Computed values

| Compound | Symmetry | System | Functional | Remark | Result |
|---|---|---|---|---|---|
| unsupported (001) thin film of brookite-phase TiO₂ with 6 cation layers | - | 3 adsorbed H₂O per face per 50 Å² surface unit cell, indices based on a 9.2 × 5.4 × 5.1 Å unit cell | r²SCAN+rVV10 | not checked against measurements; sensitive to the arrangement of H; the k-mesh can miss a band edge | ionisation energy (mean of both faces) 6.97 eV; electron affinity (mean of both faces) 4.18 eV; calculated band gap (counting any surface states) 2.79 eV |
| zincite (zinc(II) oxide) | - | Si–vacancy complex (SiZn–VZn), charge +1, spin 1/2, about C1 symmetry, nucleus: O with 4 Zn at 1.97 to 1.98 Å, 3.01 Å from the atom with the most spin | r²SCAN on HSE06 geometries | - | quadrupole coupling eQVzz/h of ¹⁷O -0.61 MHz; net spin on the atom (in its Voronoi cell) 0.037 electrons |
| SiH₃Cl on an isolated monolayer of MoS₂ | - | molecular adsorbate, areal density 0.72 nm⁻² | HSE06-D3//r²SCAN+rVV10 | not checked against measurements | adsorption energy (negative if bound) -0.43 eV |
| gaseous ZrMe | - | name: methylzirconium | ωB97X-D3(BJ) | a ground state's spin is unsure | Zr-C distance 2.161 Å |
| bare Mo(110) | - | reaction F* + BF2* → BF3 (ligand's removal by a reducing agent's fragment; following BF3 → BF2* + F*; the grafted B is bonded to two Mo of the surface), 1.12 nm² cell | r²SCAN+rVV10 | not checked against measurements | activation barrier 0.35 eV; reverse barrier (from the adsorbed products) 0.39 eV |
| an O vacancy near the interface of Al2O3 on 4H-SiC(0001) | - | 4.3 Å into the amorphous Al2O3 from interface 2, the C face, (000-1), of 4H-SiC against Al2O3, at a site bonded to 3 Al, Fermi level at the VBM of 4H-SiC, against O2 molecules | DFT-HSE06 | one site in one model; not converged with the cell's size; a lower structure may be missing; not checked against measurements | formation energy (charge +2) 2.39 eV |
| second transition state in the aqueous cleavage of the Si-N bond of Si(OH)3-NH2 (a cluster model of silicon nitride) by water (helped by H2PO4⁻) | - | 3 further explicit waters, etchant at 1 mol/L, associative path; at this point: Si-N breaks | B3LYP-D4/C-PCM | - | Si-N distance (bond to the leaving group) 2.447 Å; magnitude of the imaginary frequency 187 cm-1 |
| Ir (fcc) sigma-3 (112)[11̄0] symmetric tilt grain boundary containing F | - | 1 solute atom per 0.72 nm² | RPBE | only its sign in r2SCAN was checked against measurements | Rice-Wang change in the work of separation per solute atom (negative if embrittling) (solute left where the cleavage finds it) -2.07 eV |
| the reaction tmm* → CH2C(CH)CH2* + H* on Ru(10-15) | - | tmm: trimethylenemethane | optB88-vdW//rev-vdW-DF2 | the same calculation in rev-vdW-DF2 missed its lab check | activation barrier from the adsorbed reactant 0.71 eV |
| acid ionization of [Fe(NH₃)₂(H₂O)₄]³⁺ in water to H⁺ and the conjugate base [Fe(NH₃)₂(OH)(H₂O)₃]²⁺ | - | - | r²SCAN-D4/SMD//B3LYP-D4 with 12 explicit outer waters | the same calculation in ωB97M-V/SMD missed its lab check; the method's mean absolute error on like measurements is 2.6 log units | pKa at 25 °C 2.3 |
| the reaction CHNH* → CNH* + H* on Si-terminated C54-TiSi2(111) | - | - | harmonic transition-state theory on rev-vdW-DF2 | this method missed its lab check on barriers; the surface itself rearranges | log10 of the backward rate constant in s⁻¹ (300 °C, per site at unit coverages) 8.7 |
| β-trisilicon tetranitride | - | Au replacing Si (AuSi), charge 0, spin 1/2, about C1 symmetry, nucleus: N with 3 Si at 1.73 to 1.74 Å, 2.67 Å from the atom with the most spin | PBEsol on HSE06 geometries | the ground state is unsure | isotropic ¹⁴N hyperfine coupling a 2.38 MHz; axial ¹⁴N hyperfine coupling b (A∥ = a + 2b) 1.55 MHz; quadrupole coupling eQVzz/h of ¹⁴N -2.00 MHz; net spin on the atom (in its Voronoi cell) 0.029 electrons |
| gaseous AlH(PH3) | - | name: hydrido(phosphine)aluminium | ωB97X-D3(BJ) | - | Hirshfeld charge on the Al atom 0.04 e; Hirshfeld charge on the lone H on the central Al -0.20 e; Hirshfeld charge on the phosphine ligand 0.17 e |
| amorphous 2:1:1 indium-gallium-zinc oxide | - | In atom (bonded to 5 O at 2.07 to 2.26 Å), pristine structure from quench run 3 | LAK on r²SCAN geometries | such values missed their lab check, which had only other elements; a learned potential made the glass | quadrupole coupling C_Q of ¹¹⁵In -69 MHz |
| amorphous InGaZnO4 (cooled at 3 K/ps) | - | O atom (bonded to 2 In and 1 Zn; 3.05 Å from the defect) at an O vacancy holding one H (charge +1; as H on metal; the missing O was bonded to 2 Ga and 1 Zn; nearest metals Ga at 1.7 Å, Zn at 1.8 Å, Ga at 2.1 Å, Zn at 3.6 Å and In at 3.6 Å) | DFT-r2SCAN | such values missed their lab check; a learned potential made the glass; includes a lasting rearrangement of the glass | quadrupole coupling C_Q of ¹⁷O 6.06 MHz; field-gradient asymmetry η 0.19 |
| shorted PbTiO₃-based FeCAP (P4mm phase, (001) orientation) with Pt(001) electrodes | - | 17 cation planes thick, ending in TiO2, fcc Pt strained to fit the film, abrupt single-domain model | LDA on r²SCAN+rVV10 geometries | the same calculation in r2SCAN+rVV10 missed its lab check; a band edge may be pinned at the Fermi level; includes any change in the interface's bonding | change in the electron barrier on polarization switching (pointing away from the electrode minus toward it) 0.48 eV |
| GaN (gallium(III) nitride) | P6₃mc | inversion boundary (IDB* model) with (112̄0) boundary plane | PBEsol on r²SCAN geometries | not checked against measurements | fault energy 373 mJ/m² |
| the gas-phase dissociative electron attachment e⁻ + GaCp → Ga + Cp⁻ | - | - | ωB97M-V//ωB97X-D3(BJ) | not checked against measurements | thermochemical threshold energy at 0 K 1.82 eV |
| Li_i in amorphous Ti₄₂C₁₇N₄₁ | - | optimized from starting points in the largest free-volume pockets, avg. over sites | PBEsol on r²SCAN geometries | not checked against measurements; a learned potential made the glass | solution energy (against bulk Li) -1.26 eV |
| CH₃NCH on Si-terminated Mo₃Si(110) | - | - | rev-vdW-DF2 | - | shortest bond from adsorbate C to surface Si 2.05 Å; shortest bond from adsorbate C to surface Mo 2.13 Å; shortest bond from adsorbate N to surface Si 1.93 Å; shortest bond from adsorbate N to surface Mo 2.18 Å; C-H bond length within the adsorbate 1.10 Å; longest C-N bond length within the adsorbate 1.47 Å |
| gaseous V(NEtMe)2 | - | name: bis(ethylmethylamido)vanadium | ωB97M-V//ωB97X-D3(BJ) | not checked against measurements | vertical ionization energy 6.47 eV; adiabatic ionization energy 5.78 eV; adiabatic electron affinity 0.22 eV; anion vertical detachment energy 0.56 eV |
| bare TiN(100) | - | inhibitor layer of imidazole (bound by imidazole → C3H3N2* + ½ H2), 1.78 nm² cell | r²SCAN+rVV10 | this method missed its lab check on layers' densities and losses | reaction energy per added molecule (from 0 to 0.6 per nm²) -1.32 eV; reaction energy per added molecule (from 0.6 to 1.1 per nm²) -1.33 eV; reaction energy per added molecule (from 1.1 to 1.7 per nm²) -1.35 eV; reaction energy per added molecule (from 1.7 to 2.2 per nm²) -1.14 eV; reaction energy per added molecule (from 2.2 to 3.4 per nm²) -0.95 eV; reaction energy per added molecule (from 3.4 to 3.9 per nm²) -0.93 eV |
| In₃Ir | Pnma | r2SCAN cell and atomic positions, with b > a > c | r²SCAN with spin–orbit coupling + Boltzmann transport with a constant relaxation time | the same calculation in r2SCAN missed its lab check on Hall coefficients for a constant mean free path | ordinary weak-field Hall coefficient at 295 K (negative if electron-like) (field along a) 4.08 ×10⁻¹⁰ m³/C; ordinary weak-field Hall coefficient at 295 K (negative if electron-like) (field along b) 3.86 ×10⁻¹⁰ m³/C; ordinary weak-field Hall coefficient at 295 K (negative if electron-like) (field along c) 7.16 ×10⁻¹⁰ m³/C; ordinary weak-field Hall coefficient at 295 K (negative if electron-like) (averaged over directions) 5.03 ×10⁻¹⁰ m³/C |
| SiC (carborundum) | P6₃mc | one As atom replacing Si at a (6,2) stacking fault (double Shockley type) on the (0001) plane, 4H, Zhdanov sequence towards the Si face, q = +1 | HSE06 on r²SCAN geometries (VASP) | not checked against measurements; uncertain by about 0.01 eV from the potential step across the fault | segregation energy (on the site nearest the fault plane, negative if bound, from the bulk's cubic site, from the side of the polar fault on which the guest's energy is lower) 0.087 eV; segregation energy (on the lowest site near the fault, negative if bound, from the bulk's cubic site, from the side of the polar fault on which the guest's energy is lower) 0.020 eV |
| OH-terminated amorphous SiO₂ (4.1 OH nm⁻²) | - | reaction O-[C6H15Si]* + MoO2Cl2 → O-MoOCl2(O[C6H15Si])* at a full inhibitor layer of butyl(dimethylamino)dimethylsilane (bound by SiMe2(nBu)(NMe2) + H* → SiC6H15* + C2H7N; 2.1 per nm²), less one molecule per cell,, A = 1.45 nm² per cell | optB88-vdW//r²SCAN+rVV10 | not checked against measurements; an unconfirmed saddle; one patch of a glass that a learned potential made; the slab has a lower form | transition-state energy (relative to the separated reactants) 0.72 eV; activation barrier (from the adsorbed state) 1.47 eV |
| molybdenum replacing one host atom in the outermost plane of the titanium (0001) surface | - | - | r²SCAN+rVV10 on rescaled rev-vdW-DF2 geometries | the same calculation in rev-vdW-DF2 missed its lab check on pure metals; magnetic, but relaxed without spin; reference state: run without spin, though it may be magnetic | segregation energy (from the like site 4.5 Å deep, negative if this site is favored) -0.36 eV |
| P42/nmc-phase Hf₀.₅Zr₀.₅O₂ whose cation sites are 3.12% Ca and whose O sites are 1.56% vacant, the vacancies compensating the dopant | - | epitaxial constraint: polar phase (001), biaxial strain -3%, orientation of lowest energy for this phase, 1 SQS, Zr₁₆Hf₁₅CaO₆₃ | DFT-PBEsol | the same calculation in r2SCAN+rVV10 missed its lab check | energy relative to the polar Pca21 film 3.0 meV per formula unit |
| Si vacancy near the interface of SiO2 on 4H-SiC(11-20) | - | in 4H-SiC, 6.8 Å from interface 2, site coordinated by 4 C | DFT-HSE06 | one site in one model | net spin moment (charge state -2) 2 μB; shortest distance across the vacancy, C-C (charge state -2) 3.35 Å; largest Hirshfeld spin of one atom, on C (charge state -2) 0.54 μB |
| transition state of the first step in aqueous-phase Si-N cleavage of the SiCN model compound Si(CH₃)₂(NH₂)-NHSiH₃ by HF plus H₃O⁺ | - | 3 further explicit waters, etchant at 1 mol/L, its parts already together, associative path; at this point: Si-F forms and H transfer | ωB97M-V/SMD//B3LYP-D4 | - | Si-N Wiberg bond order (bond to the leaving group) 0.79; intrinsic atomic orbital charge on the central Si 1.59 e; intrinsic atomic orbital charge on the leaving N -1.15 e; Si-F Wiberg bond order (forming bond) 0.14 |
| NiSi₂ (nickel disilicide) | Fm3̄m | free-standing (111) slab, 0.93 nm thick,, [101̄] transport at 300 K, 9 atomic layers, two Si-terminated surfaces with an as-cut outer Si–Ni interlayer distance of 0.78 Å | RPBE on rescaled r²SCAN geometries | not checked against measurements | ballistic conductance per width (Fermi level shifted by -0.2 eV) 5.27 G₀/nm; ballistic conductance per width (Fermi level shifted by -0.1 eV) 5.51 G₀/nm; ballistic conductance per width (Fermi level shifted by +0.1 eV) 9.69 G₀/nm; ballistic conductance per width (Fermi level shifted by +0.2 eV) 9.65 G₀/nm |
| cubic diamond (carbon) | - | Cu in an interstitial position (Cuᵢ) | DFT-HSE06 | - | distance from the Cu atom to its nearest neighbour, C (charge +1) 1.72 Å; distance from the Cu atom to its nearest neighbour, C (charge 0) 1.67 Å; distance from the Cu atom to its nearest neighbour, C (charge -2) 1.71 Å |
| AlN (aluminium nitride) | P6₃mc | N primary knock-on atom (PKA), wurtzite, coordinated by 4 Al, 192-atom supercell at 0 K, recoil direction about 3° from [112̄0] and 38° from the direction to a bonded neighbor, impact parameter 0.2 Å with the N atom 3.1 Å ahead | r²SCAN molecular dynamics | not checked against measurements | energy stored in the relaxed damage (after a recoil of 20.6 eV) 9.28 eV |